Simulation summary

## tetragonal NbW<sub>2</sub>Ge<sub>3</sub>Si<sub>3</sub> [I4mm], -1% biaxial strain in the (100) plane
PET-OMAD-S (machine-learned potential) results
volume per atom: 14.3 Å³/atom

## tetragonal TaGa [P4/mmm]
DFT-r2SCAN results
volume per atom: 16.3 Å³/atom